Calculated properties

formula; system; functional; remark; solution energy (taking up hexagonal La2O3 and H2O and giving off monoclinic ZrO2) [eV per La]
isolated slab with 6 metal-atom layers built from bulk ferroelectric Pca21 ZrO₂ in the (111) orientation; polar axis c, with 1 × (OH⁻ added on the positive face and H⁺ added on the negative face), doped with 1 La for Zr and 1 interstitial H per 46 Å² cell, dopants in the middle layers; one-shot HSE06 on r2SCAN+rVV10 orbitals and geometries; not checked against measurements; 0.439